WNbSi4 (No. 12)
functional: GGA-PBE
volume: 14.2 Å³ per atom